| compound | space group | case | method | remark | result |
|---|---|---|---|---|---|
| AlN | - | Si_{N}, M_tot = 3 μ_B at q = +2, M_tot = 2 μ_B at q = +1 | DD-r²SCAN + one-dimensional multiphonon theory with HSE06 coupling | the spin is unsure; such values missed their lab check badly, and real capture can be far faster | direct NMP hole capture cross section, 300 K, charge state +1 1e-24 cm² |
| monoclinic HfO2 | P21/c | Pd on Hf's site, net spin 0 μB at charge 0 and 1 μB at charge -1 | HSE06 + one-dimensional multiphonon theory | from an extrapolated curve; such values missed their lab check badly, and real capture can be far faster | direct MPE electron capture cross section at 300 K (initial charge 0) 1.1e-23 cm²; direct MPE electron capture cross section at 150 K (initial charge 0) 1.2e-24 cm²; direct MPE electron capture cross section at 450 K (initial charge 0) 1.5e-22 cm²; nonradiative electron capture coefficient at 300 K, direct multiphonon emission, for a center initially in charge state 0 1e-16 cm³/s; thermal activation energy of σn near 300 K, electron capture at q = 0 0.14 eV |
| 4H-SiC | - | Nᵢ, net spin moment: 1 μB for charge 0, 0 μB for charge -1, metastable defect configuration for charge -1 | HSE06 + one-dimensional multiphonon theory | such values missed their lab check badly, and real capture can be far faster | direct MPE electron capture cross section at 300 K (initial charge 0) 1.6e-14 cm²; direct MPE electron capture cross section at 150 K (initial charge 0) 2.2e-14 cm²; direct MPE electron capture cross section at 450 K (initial charge 0) 1.3e-14 cm²; nonradiative electron capture coefficient at 300 K, direct multiphonon emission, for a center initially in charge state 0 3.1e-07 cm³/s; thermal activation energy of σn near 300 K, electron capture at q = 0 -0.01 eV |
| corundum (Al₂O₃) | - | Br_{O}, net spin moment: 1 μB for charge +4, 2 μB for charge +3, metastable defect configuration for charge +3 | HISS + one-dimensional multiphonon theory with HSE06 coupling | it has rearranged away from the named sites; one charge is never the lowest (negative U); the spin is unsure; an unsure charge correction; the repulsion is overstated; such values missed their lab check badly, and real capture can be far faster | direct NMP hole capture cross section, 300 K, charge state +3 1.5e-23 cm² |
| β-Si₃N₄ | - | Rh_{Si}, M_tot = 0 μ_B at q = +1, M_tot = 1 μ_B at q = 0 | r²SCAN + one-dimensional multiphonon theory with HSE06 coupling | depends on where the coupling is taken; such values missed their lab check badly, and real capture can be far faster | direct NMP hole capture cross section, 300 K, charge state 0 1.7e-15 cm² |
| GaN | - | Cr_{Ga}, M_tot = 3 μ_B at q = 0, M_tot = 4 μ_B at q = -1 | HISS + one-dimensional multiphonon theory with HSE06 coupling | such values missed their lab check badly, and real capture can be far faster | direct MPE electron capture cross section at 300 K (initial charge 0) 3.8e-16 cm² |
| InGaZnO4 | P2/m | Se on O's site, with its cations ordered, on the O site with 1 Ga + 3 In neighbours at a mean 2.15 Å, net spin 0 μB at charge +4 and 1 μB at charge +3 | DD-r²SCAN + one-dimensional multiphonon theory with HSE06 coupling | it has rearranged away from the named sites; one charge is never the lowest (negative U); an unsure charge correction; from an extrapolated curve; other routes probably dominate; such values missed their lab check badly, and real capture can be far faster | direct MPE electron capture cross section at 300 K (initial charge +4) 1.3e-15 cm² |
| diamond cubic Si | Fd-3m | Pd on Si's site, net spin 1 μB at charge +1 and 0 μB at charge 0 | DD-r²SCAN + one-dimensional multiphonon theory with HSE06 coupling | the spin is unsure; the carrier changes its orbital on the way; from an extrapolated curve; such values missed their lab check badly, and real capture can be far faster | direct NMP hole capture cross section, 300 K, charge state 0 1.7e-15 cm² |
| α-quartz SiO₂ | - | Fe_{Si}, M_tot = 3 μ_B at q = +1, M_tot = 4 μ_B at q = 0 | r²SCAN + one-dimensional multiphonon theory with HSE06 coupling | from an extrapolated curve; such values missed their lab check badly, and real capture can be far faster | direct NMP hole capture cross section, 300 K, charge state 0 3.2e-16 cm² |
| monoclinic Ga₂O₃ | - | As_{O}, 3-coordinate O site, mean O–Ga bond length 1.87 Å, spin-only moments 0 μB (charge +1) and 1 μB (charge 0), charge 0 in a higher-lying local minimum | r²SCAN + one-dimensional multiphonon theory with HSE06 coupling | one charge is never the lowest (negative U); from an extrapolated curve; other routes probably dominate; such values missed their lab check badly, and real capture can be far faster | direct MPE electron capture cross section at 300 K (initial charge +1) 6.1e-20 cm² |